Computed values

gaseous CoO(OH)⁺, quartet, cation of: hydroxooxocobalt; ωB97M-V//ωB97X-D3(BJ) (remark: the doublet is spin-contaminated, so the true gap may differ much; a ground state's spin is unsure; spin-contaminated); electronic energy of the doublet relative to the quartet: 0.39 eV
MoF6 precursor or reactant on a fluorinated hexagonal wurtzite ZnO(10-10) surface with 11.9 fluorine atoms per nm², adsorbed without dissociation, 0.75/nm²; r²SCAN+rVV10 (remark: partly dissociated, with a bond stretched by over 18%; the surface is metastable, as it has a lower form; at best metastable, as a reacted form is lower in r2SCAN+rVV10; a bond of the surface opens); shortest bond from adsorbate F to surface Zn: 2.02 Å; shortest bond from adsorbate Mo to surface O: 1.70 Å; largest change in Mo-F bond length on adsorption: 0.432 Å
gas-phase reaction MgCl(NCO) → MgCl + NCO; CCSD(T)//PBE0-D3(BJ) (remark: not checked against measurements); bond dissociation enthalpy at 298 K: 458.2 kJ/mol
anatase TiO2, germanium-on-titanium substitution (GeTi), defect charge of 0; r²SCAN; Bader charge of O (mean over 6 atoms 1.9 Å from the defect's centre): -1.21 e; Bader charge of Ti (mean over 2 atoms 3.0 Å from the defect's centre): 2.34 e; Bader charge of Ti (mean over 2 atoms 3.1 Å from the defect's centre): 2.34 e; Bader charge of Ti (mean over 4 atoms 3.7 Å from the defect's centre): 2.34 e; Bader charge of O (one atom 3.9 Å from the defect's centre): -1.17 e; Bader charge of O (mean over 4 atoms 4.2 Å from the defect's centre): -1.17 e
the gas-phase reaction Al(CH3CH(CH3)O)(CH3)2 + Si(OOH)(OSiH3)3 → Al(OOSi(OSiH3)3)(CH3)2 + CH3CH(CH3)OH, second reactant: a molecular model of a hydroperoxide; surface modeled: silica; PW6B95-D3(BJ)//ωB97X-D3(BJ) (remark: not checked against measurements; the new group bends back onto the metal, which a surface may not allow); reaction enthalpy at 298 K: -52.7 kJ/mol
[Ni(NO2)(H2O)4]⁺ in aqueous solution, distorted octahedral, triplet, ligand bound by 2 O; ligand, in any protonation state: nitrite; ωB97M-V/SMD//B3LYP-D4 with no outer waters; intrinsic atomic orbital charge on Ni: 1.35 e; intrinsic atomic orbital charge on the NO2 ligand: -0.74 e; mean intrinsic atomic orbital charge per water ligand: 0.10 e; intrinsic atomic orbital charge on the most positive H: 0.439 e; spin population on Ni: 1.77
reaction Ta(NH3)Cp(CO)2* → Ta(NH3)Cp(CO)* + CO* on N-terminated ε-TaN(10-11); harmonic transition-state theory on RPBE//rev-vdW-DF2 (remark: a bond is so stretched that an adsorbate may be little more than its pieces; a pose with a barely broken bond is lower; the barrier may be far too high, as the path may not begin at the reactant's lowest pose; an earlier saddle may be higher); log10 of the forward rate constant in s⁻¹ (200 °C): 9.4; log10 of the forward rate constant in s⁻¹ (300 °C): 10.0; log10 of the forward rate constant in s⁻¹ (400 °C): 10.4
protolytic elimination of HCl from MoCl5 + N2H4 to form Mo(NH2NH)Cl4 in the gas phase; transition-state theory with Eckart tunneling on CCSD(T)//ωB97X-D3(BJ) (remark: the same calculation in ωB97M-V missed its lab check on rates; overstated, as the saddle lies below the reactants; its basis overbinds saddles with such heavy atoms, so the barrier is probably too low); log10 of the rate constant in cm³ molecule⁻¹ s⁻¹ (100 °C, high-pressure limit): -10.7; log10 of the rate constant in cm³ molecule⁻¹ s⁻¹ (200 °C, high-pressure limit): -11.6; log10 of the rate constant in cm³ molecule⁻¹ s⁻¹ (300 °C, high-pressure limit): -12.1; log10 of the rate constant in cm³ molecule⁻¹ s⁻¹ (400 °C, high-pressure limit): -12.5